Computed values

At the HSE06 level, an erbium dopant on a zirconium site in ordered Hf0.5Zr0.5O2 (P-1) (an ordered alloy) shows a minimum Er–O interatomic distance in charge state +1 of 2.17 Å, an off-center displacement of Er (charge state +1) of 0.20 Å, a minimum Er–O interatomic distance in charge state -1 of 2.18 Å and an off-center displacement of Er (charge state -1) of 0.04 Å.